DFT results

Task: estimate the r²SCAN+rVV10 result for Ta2O5-Al2O3 glass (35 mol% Al2O3, balance Ta2O5) (remark: a learned potential made the glass).
Answer: density 6.47 g/cm³